Calculated properties

- Al1 As2 Ga3 Sb2 [Pmm2]: PBEsol (remark: doubtful: the gap is so narrow that the bands may be crossed or inverted) calculated band gap 0.08 eV